{"formula": "zircon (ZrSiO4)", "case": "La at the Zr position (LaZr), lowest-energy configuration for each charge state", "xc": "r2SCAN", "remark": "not checked against measurements", "relaxation volume ΔV_rel of the -1 charge state, Fermi energy at the valence band edge [Å³]": 17.7, "relaxation volume for q = -1, EF at the CBM [Å³]": 13.2, "∂E^f/∂ε_biax, (001) plane, tensile ε > 0, q = -1, EF = VBM [meV/%]": -316, "dE_f/dε (uniaxial stress ∥ [100], tensile ε > 0, q = -1, EF = E_VBM) [meV/%]": -151}
{"formula": "4H-SiC", "case": "Hg at the Si position (HgSi), lowest-energy configuration for each charge state", "xc": "HSE06", "remark": "not checked against measurements", "relaxation volume ΔV_rel of the -1 charge state, Fermi energy at the valence band edge [Å³]": 11.4, "relaxation volume for q = -1, EF at the CBM [Å³]": 11.0, "∂E^f/∂ε_biax, (001) plane, tensile ε > 0, q = -1, EF = VBM [meV/%]": -232, "lowest slope of formation energy vs. tensile strain among defect orientations, uniaxial stress along [100], charge -1, Fermi level at the valence band maximum [meV/%]": -133, "maximum strain derivative of the defect formation energy over orientations, uniaxial tension along [100], charge state -1, Fermi level at the VBM [meV/%]": -71}
{"formula": "α-Al2O3", "sg": "#167", "case": "Na at the Al position (NaAl), lowest-energy configuration for each charge state", "xc": "HSE06", "remark": "not checked against measurements", "relaxation volume ΔV_rel of the -1 charge state, Fermi energy at the valence band edge [Å³]": 9.5, "relaxation volume for q = -1, EF at the CBM [Å³]": 1.3}
{"formula": "hcp Ru", "case": "pair made of a Ru vacancy and vanadium at a substitutional site, ground-state configuration along the migration path", "xc": "PBEsol", "remark": "a rival form or path lies close; this method missed its lab check", "relaxation volume [Å³]": -4.5}
{"formula": "fcc Al", "case": "Be at a substitutional site (BeAl)", "xc": "PBEsol", "remark": "this method missed its lab check", "relaxation volume [Å³]": -7.3, "formation energy sensitivity to equibiaxial tensile strain in the (111) plane, ∂E_form/∂ε [meV/%]": 42, "∂E_form/∂ε for [100] uniaxial loading with free lateral relaxation, tensile strain positive [meV/%]": 11}
{"formula": "fluorite-type CoSi2", "case": "vacancy-Mg pair (VCo–MgCo), ground-state configuration along the migration path", "xc": "RPBE", "remark": "not checked against measurements", "relaxation volume [Å³]": 9.6}
{"formula": "diamond cubic Si", "sg": "#227", "case": "vacancy-Sb pair (VSi–SbSi), ground-state configuration along the migration path", "xc": "r2SCAN", "remark": "a rival form or path lies close; energies and stresses disagree on it; this method missed its lab check", "relaxation volume ΔV_rel of the +1 charge state, Fermi energy at the valence band edge [Å³]": -1.4, "relaxation volume for q = +1, EF at the CBM [Å³]": -4.2}
{"formula": "hexagonal La2O3", "sg": "#164", "case": "Ti at the La position (TiLa), lowest-energy configuration for each charge state", "xc": "DD-r2SCAN", "remark": "not checked against measurements", "relaxation volume ΔV_rel of the +1 charge state, Fermi energy at the valence band edge [Å³]": -1.2, "relaxation volume for q = +1, EF at the CBM [Å³]": -0.7, "∂E^f/∂ε_biax, (001) plane, tensile ε > 0, q = +1, EF = VBM [meV/%]": 193, "dE_f/dε (uniaxial stress ∥ [100], tensile ε > 0, q = +1, EF = E_VBM) [meV/%]": 37}
{"formula": "Al3Sc", "sg": "#221", "case": "Cr at the Sc position (CrSc)", "xc": "r2SCAN", "relaxation volume in a 216-site supercell [Å³]": -7.0, "minimum interatomic distance between the defect atom and Al [angstrom]": 2.83, "Bader charge of the Cr defect atom [e]": 0.20, "local magnetic moment of the Cr defect atom, positive when parallel to the cell's total moment [Bohr magnetons]": 3.10}
{"formula": "wurtzite ZnO", "sg": "#186", "case": "vacancy-N pair (VO–NO), lowest-energy configuration for each charge state", "xc": "r2SCAN", "remark": "not checked against measurements", "relaxation volume ΔV_rel of the +2 charge state, Fermi energy at the valence band edge [Å³]": 14.2, "relaxation volume for q = +2, EF at the CBM [Å³]": 17.5, "∂E^f/∂ε_biax, (001) plane, tensile ε > 0, q = +2, EF = VBM [meV/%]": -150, "lowest slope of formation energy vs. tensile strain among defect orientations, uniaxial stress along [100], charge +2, Fermi level at the valence band maximum [meV/%]": -54, "maximum strain derivative of the defect formation energy over orientations, uniaxial tension along [100], charge state +2, Fermi level at the VBM [meV/%]": -11}
{"formula": "MnP-type NiSi", "sg": "#62", "case": "vacancy-Zn pair (VNi–ZnNi), ground-state configuration along the migration path", "xc": "PBEsol", "remark": "a rival form or path lies close; not checked against measurements", "relaxation volume [Å³]": 0.1}
{"formula": "β-Si3N4", "sg": "P63/m", "case": "vacancy of N next to a vacancy of Si, in its lowest form at each charge", "xc": "DD-r2SCAN", "remark": "not checked against measurements", "relaxation volume ΔV_rel of the -1 charge state, Fermi energy at the valence band edge [Å³]": -7.6, "relaxation volume for q = -1, EF at the CBM [Å³]": -9.8, "∂E^f/∂ε_biax, (001) plane, tensile ε > 0, q = -1, EF = VBM [meV/%]": 280, "lowest slope of formation energy vs. tensile strain among defect orientations, uniaxial stress along [100], charge -1, Fermi level at the valence band maximum [meV/%]": 0, "maximum strain derivative of the defect formation energy over orientations, uniaxial tension along [100], charge state -1, Fermi level at the VBM [meV/%]": 186}